DFT results

Sr2Cu2ZrS5 (C2/m, #12) was studied in r²SCAN, where its average phonon frequency of the Sr atoms equals 106 1/cm, its average phonon frequency of the Cu atoms equals 124 1/cm, its average phonon frequency of the Zr atoms equals 139 1/cm and its average phonon frequency of the S atoms equals 238 1/cm. ordered ZnSe0.75S0.25 (P-43m, #215) was studied in r²SCAN, where its phonon-induced slope of Eg(T) at 300 K without thermal expansion equals -0.34 meV/K, its explicit (electron-phonon) part of the zero-point shift of Eg equals -70 meV and its phonon-induced band gap shift at 300 K (fixed lattice, including zero-point motion) equals -141 meV. BaGa2GeS6 (P1) was studied in r²SCAN (remark: signs depend on the cell's orientation), where its r31 equals -0.67 pm/V, its r41 equals -0.67 pm/V, its r13 equals -0.60 pm/V, its r63 equals -0.56 pm/V, its r52 equals -0.55 pm/V and its r53 equals -0.47 pm/V. Conduction-band electrons in Ge2O3 (R-3, #148) was studied in r2SCAN + SOC, where its absolute Seebeck coefficient S(T = 900 K) at doping level N = 1e+18 cm⁻³ equals -776 μV/K, its absolute Seebeck coefficient S(T = 900 K) at doping level N = 1e+19 cm⁻³ equals -577 μV/K, its absolute Seebeck coefficient S(T = 900 K) at doping level N = 1e+20 cm⁻³ equals -379 μV/K and its absolute Seebeck coefficient S(T = 900 K) at doping level N = 1e+21 cm⁻³ equals -180 μV/K. La3Cu3Sb4 (I-43d, #220) was studied in r2SCAN + SOC (remark: The undoped crystal's own electrons and holes change the coefficient by 10 μV/K or more up to 10¹⁹ per cm³ at 600 K and up to 10²⁰ at 900 K, and the second set's often at heavier doping and lower temperature too. Those values, of which some even have their sign reversed, hang on the gap, and on giving electrons and holes the same relaxation time. r2SCAN usually makes a gap too narrow. HSE06 gives these bands a gap of 0.40 eV), where its undoped electrical conductivity over relaxation time at 300 K equals 0.0064 ×10¹⁸ per Ω m s, its undoped electrical conductivity over relaxation time at 600 K equals 0.33 ×10¹⁸ per Ω m s and its undoped electrical conductivity over relaxation time at 900 K equals 1.5 ×10¹⁸ per Ω m s. BaIrGe3 (I4mm) was studied in r²SCAN, where its phonon energy at 50% accumulation of the 77 K electrical resistivity equals 12 meV. Within r²SCAN, orthorhombic osmium diboride (Pmmn, #59) is found to have a mean on-site force constant Φii of Os of 370 N/m and a mean on-site force constant Φii of B of 257 N/m. Cs2IrBr4Cl2 (I4/mmm, #139) (300 K) was studied in r2SCAN+rVV10, where its κ_lat equals 0.59 W/(m K), its isotope-pure lattice thermal conductivity (LTC) equals 0.60 W/(m K), its phonon thermal conductivity for a grain size of 100 nm equals 0.51 W/(m K), its lattice component of thermal diffusivity equals 0.47 mm²/s, its CV per unit volume equals 1.27 MJ/(m³ K) and its heat-capacity-weighted mean anharmonic linewidth relative to frequency (%) equals 3.7. Within r2SCAN+U and HSE06, SrNi2F6 (P-31m) is found to have a static dielectric constant κ of 6. ZrO2 (zirconium(IV) oxide) (Pnma, #62) (300 K) was studied in r²SCAN, where its 100 × F_cubic/F_harmonic at classical thermal displacements equals 12, its 4ph percentage of the scattering rate of heat-carrying modes equals 3 and its tunnelling contribution as a percentage of thermal conductivity equals 2. Within r2SCAN+U, Ba3Ta2MoO9 (P-3m1, #164) is found to have an average phonon frequency of the Ba atoms of 106 1/cm, an average phonon frequency of the Ta atoms of 178 1/cm, an average phonon frequency of the Mo atoms of 235 1/cm and an average phonon frequency of the O atoms of 400 1/cm. Within r²SCAN, Cd4OS3 (Pmn21) is found to have an ε∞ of 5.58, an ionic dielectric constant of 4.19, a refractive index of 2.36, a birefringence Δn of 0.033, a normal-incidence reflectance below the band gap of 0.164 and an electronic part of the polarisability (αel) of 26.2 Å³ per formula unit.